Simulation summary

- CH<sub>3</sub>CC* → CH<sub>2</sub>CC* + H* on Al/Ni-terminated NiAl(110): optB88-vdW//rev-vdW-DF2 (remark: not checked against measurements) reaction energy at infinite separation of the adsorbed species 0.60 eV
- bare C54-TiSi2(001), etch step SF6(g) → 3 F (each on 1 Ti) + SF3 (on 1 Si) (SF6 breaking its S-F bond), 1.57 nm² cell: r2SCAN+rVV10 (remark: not checked against measurements; the surface is metastable, as it has a lower form) reaction energy from the separated reactants to the product -6.71 eV
- H<sub>2</sub>* → 2 H* on CO-precovered Mo(110) (12.5 CO/nm²), 1.12 nm² cell: optB88-vdW//rev-vdW-DF2 (remark: not checked against measurements) reaction energy at infinite separation of the adsorbed species -0.14 eV
- H-covered Si(001)-2×1, with its top layer of Ge, reaction H* + H* → H2(g) (recombinative desorption; both atoms leave one Ge atom) with both atoms from the first of two neighbouring top atoms that aren't dimerised (GeH-H and GeH-H), 2.36 nm² cell: RPBE//r2SCAN+rVV10 (remark: not checked against measurements) overall reaction energy, products separated 0.47 eV, reaction energy ΔE before by-product desorption, products adsorbed 0.95 eV
- methylated amorphous SiO<sub>2</sub> with 2.8 Si-CH<sub>3</sub>/nm² and 1.4 OH/nm² (model of SiOCH), reaction PhCOOH → C7H5O2* + H* (by O-H scission, opening one of the surface's Si-O bonds; PhCOOH = benzoic acid), 1.45 nm² cell: optB88-vdW//r2SCAN+rVV10 (remark: not checked against measurements; one patch of a glass that a learned potential made; the slab may have a lower form) reaction energy before product desorption, relative to the separated reactants -0.16 eV
- OSiO* → SiO* + O* on Al/Rh-terminated RhAl(110): RPBE//rev-vdW-DF2 (remark: not checked against measurements) reaction energy at infinite separation of the adsorbed species 0.64 eV
- amorphous HfO2 with 6.7 OH per nm², reaction O-H* + HfCp(NMe2)3 → O-Hf(C5H5)(NMe2)2* + HNMe2 (HfCp(NMe2)3 = (cyclopentadienyl)tris(dimethylamido)hafnium) at a full inhibitor layer of acetic acid (bound by AcOH + OH* → C2H3O2* + H2O; 6.7 per nm²), less one molecule per cell,, 1.19 nm² cell: HSE06-D3(BJ)//r2SCAN+rVV10 (remark: not checked against measurements; a surface atom is drawn up, over an unknown barrier; one patch of a glass that a learned potential made; other bonds change too; the separated products may be too high) net reaction energy with reactants and products at infinite separation -0.33 eV
- bare W(110), reaction MeSO3H → O3SMe* + H* (by O-H scission; MeSO3H = methanesulfonic acid), 1.13 nm² cell: RPBE//r2SCAN+rVV10 (remark: not checked against measurements) reaction energy from the separated reactants to the adsorbed products, with the surface annealed -1.62 eV
- reaction HCOOH* → HCO* + OH* on Ru(10-15) precovered with 0.6 cymene per nm², 1.69 nm² cell, cymene: p-cymene: r2SCAN+rVV10//rev-vdW-DF2 (remark: not checked against measurements; an adsorbed state may be short-lived; the search may have missed a lower arrangement of the layer) reaction energy at infinite separation of the adsorbed species -1.05 eV
- surface reaction SiBr<sub>2</sub>I(a) → SiBr<sub>2</sub>(a) + I(a) on the Si termination of hexagonal MoSi<sub>2</sub>(10-11): r2SCAN+rVV10//rev-vdW-DF2 (remark: not checked against measurements; the surface itself rearranges) reaction energy at infinite separation of the adsorbed species -0.88 eV
- reaction Ti(NH2)CpCl2* → Ti(HCl)Cp(NH)Cl* on N/Ti-terminated TiN(100): RPBE//rev-vdW-DF2 (remark: this method puts whole depositions too far uphill) reaction energy at infinite separation of the adsorbed species 3.16 eV
- the reaction Si2H6* → SiH3SiH2* + H* on Si-terminated IrSi(011) (axes b < a < c): r2SCAN+rVV10//rev-vdW-DF2 (remark: not checked against measurements; an adsorbate has partly split) reaction energy at infinite separation of the adsorbed species -2.51 eV
- reaction Rh(hfac)* + O* → Rh* + CF3C(O)2CHC(CF3)O* on Rh(111), hfac: hexafluoroacetylacetonate: RPBE//rev-vdW-DF2 (remark: this method puts whole depositions too far uphill) reaction energy at infinite separation of the adsorbed species 0.87 eV
- the reaction Co(EtCp)2* + O* → Co(cyclo[C(CHCH3)CHCHCHCH])(EtCp)* + OH* on Co(0001): r2SCAN+rVV10//rev-vdW-DF2 (remark: this method puts whole depositions too far uphill; its magnetic state may differ from rev-vdW-DF2's) reaction energy at infinite separation of the adsorbed species -0.95 eV
- otherwise clean GaAs(001)-β2(2×4) surface, reaction C2H5* → H* + C2H4(g) (β-hydride elimination; the group's β H atom goes to a surface Ga atom that is bonded to its site) at the two atoms of one dimer (As-C2H5 and bare As), the dimer is a top one, 2.55 nm² cell: rev-vdW-DF2//r2SCAN+rVV10 (remark: not checked against measurements) overall reaction energy, products separated 1.40 eV, reaction energy ΔE before by-product desorption, products adsorbed 1.28 eV, ΔE<sub>des</sub> of the gaseous product 0.13 eV
- bare Cu(111), reaction C2H5S* → C2H5* + S* at a full inhibitor layer of ethanethiol (bound by EtSH → C2H5S* + ½ H2; 6.1 per nm²), 1.48 nm² cell: rev-vdW-DF2//r2SCAN+rVV10 (remark: r2SCAN+rVV10 missed its lab check on layers' densities and losses; the products may lie far above their lowest places) reaction energy to the adsorbed products 0.58 eV
- surface reaction Ir(CH<sub>2</sub>CHCH<sub>2</sub>)(CO)<sub>3</sub>* + O* ⟶ Ir(CH<sub>2</sub>CHCH)(CO)<sub>3</sub>* + OH* on the Ir(211) slab: r2SCAN+rVV10//rev-vdW-DF2 (remark: this method puts whole depositions too far uphill) reaction energy at infinite separation of the adsorbed species -0.72 eV
- Br atom transfer from adsorbed SiBrI<sub>3</sub> to the Si-terminated (112) surface of tetragonal WSi<sub>2</sub>, leaving SiI<sub>3</sub>*: RPBE//rev-vdW-DF2 (remark: not checked against measurements; an adsorbate has partly split) reaction energy at infinite separation of the adsorbed species -0.56 eV
- 4H-SiC(0001) slab with every top-layer silicon atom terminated by one hydrogen atom, reaction Si-H* + MoO2Cl2 → Si-Cl* + MoHO2Cl, 0.98 nm² cell: r2SCAN+rVV10 (remark: not checked against measurements; on the hexagonally stacked one of this polytype's two terraces) reaction energy before product desorption, relative to the separated reactants 0.15 eV, net reaction energy with reactants and products at infinite separation 0.41 eV, gaseous product desorption energy 0.26 eV
- MgAl<sub>2</sub>O<sub>4</sub> in the amorphous state, reaction Al-O + H2O → Al-OH + H-O of one molecule with one Al-O bond, at one 1.78 Å bond picked as typical, with the attacked Al bonded to 4 O, and the leaving O to 3 Al at angles of 112° and 117° to the bond: rev-vdW-DF2 on r2SCAN+rVV10 geometries (remark: the same calculation in r2SCAN+rVV10 missed its lab check on reaction energies; a learned potential made the glass; other bonds change too; the search is unsure in glasses with a metal; the attacked bond doesn't fully break) E(product) − E(empty glass) − E(free molecule) 0.98 eV
- amorphous TiO<sub>2</sub> film surface with an areal OH density of 4.1/nm², reaction [C4H9S]* + TiCl4 → Cl* + [C4H9S]TiCl3 at a full inhibitor layer of butanethiol (bound by BuSH + OH* → C4H9S* + H2O; 2.7 per nm²), less one molecule per cell,, 1.46 nm² cell: HSE06-D3(BJ)//r2SCAN+rVV10 (remark: not checked against measurements; in the adsorbed product the ligand only bridges to the surface; one patch of a glass that a learned potential made) reaction energy before product desorption, relative to the separated reactants -1.33 eV
- fluorosilicate glass (SiOF) with 7% F (modelled as Si36F8O68), reaction Si-O + H2O → Si-OH + H-O of one molecule with one Si-O bond, at one 1.62 Å bond picked for a low transition state, with the attacked Si bonded to 1 F and 3 O, and the leaving O to 2 Si at an angle of 135° to the bond: rev-vdW-DF2 on r2SCAN+rVV10 geometries (remark: the same calculation in r2SCAN+rVV10 missed its lab check on reaction energies; the glass is a bond-switching model) E(product) − E(empty glass) − E(free molecule) -0.27 eV
- elementary step SiH<sub>3</sub>CH<sub>3</sub>* → CH<sub>3</sub>* + SiH<sub>3</sub>* on Si-terminated RhSi(011) in the MnP structure (b < a < c setting): RPBE//rev-vdW-DF2 (remark: not checked against measurements) reaction energy at infinite separation of the adsorbed species -0.95 eV
- the reaction H2O* + Cl* → HCl* + OH* on Co/Si-terminated CoSi2(110): r2SCAN+rVV10//rev-vdW-DF2 (remark: not checked against measurements) reaction energy at infinite separation of the adsorbed species 0.41 eV